Formula & Case & Functional & Remark & Integrated s spin density within the atom's PAW sphere [electrons] & on-site p spin magnetisation within the PAW radius [electrons] \\
\hline
amorphous InGaZnO4 of low density (4.75 g/cm³) & O atom (neighbours Zn at 1.79 Å (which has 3 O), In at 2.09 Å (5 O), In at 2.26 Å (5 O); 3.45 Å from the defect) at an O vacancy (charge +1; the missing O was bonded to 2 In and 1 Zn; nearest metals In at 2.0 Å, In at 2.5 Å, Zn at 2.7 Å, Ga at 3.3 Å and In at 3.6 Å) & HSE06 on r2SCAN geometries & a learned potential made the glass; this form is never the stable one in HSE06 & 0.006 & 0.085 \\